When the SnS monolayer (SnS structure type) (non-polar counterpart constrained to the polar unit cell, with -1% strain applied biaxially) is calculated with HSE06 on r2SCAN+rVV10 geometries (remark: not checked against measurements), the total energy with respect to the polar structure is 94.06 meV per 4-atom cell.
We ran r2SCAN+rVV10 on monolayer GeSe in the SnS structure (non-polar counterpart constrained to the polar unit cell, with -4% strain applied biaxially) (remark: not checked against measurements; the gap closes away from the polar form, so it's sensitive to the k-mesh) and found that its total energy with respect to the polar structure is 346.89 meV per 4-atom cell.
We ran r2SCAN+rVV10 on monolayer SnTe in the SnS structure (at +2% strain along the armchair axis with the other axis held, in a form with no polar shift, on the polar form's lattice) (remark: not checked against measurements) and found that its total energy with respect to the polar structure is 38.91 meV per 4-atom cell.
We ran HSE06 on r2SCAN+rVV10 geometries on monolayer SnSe in the SnS structure (non-polar counterpart constrained to the polar unit cell, with -1% strain applied biaxially) (remark: not checked against measurements) and found that its total energy with respect to the polar structure is 49.07 meV per 4-atom cell.